DFT results

At the r2SCAN+D3(BJ) level, zirconium diselenide (ZrSe2) in R-3m shows a density ρ of 5.350 g/cm³, a mean nearest-neighbour distance of 2.689 angstrom, an a-axis lattice constant of 3.787 angstrom, a cell length c of 56.04 angstrom and a ⟨d⟩ from the Se site to its 3 NNs of 2.689 angstrom. In the lab, ZrSe2 (P-3m1) shows a density of 5.47 g/cm³.
At the r2SCAN level, Nb2Zn in P4/nmm shows a density ρ of 8.171 g/cm³, a mean nearest-neighbour distance of 2.787 angstrom, an a-axis lattice constant of 3.394 angstrom, a cell length c of 8.861 angstrom and a ⟨d⟩ from the Zn site to its 14 NNs of 2.975 angstrom.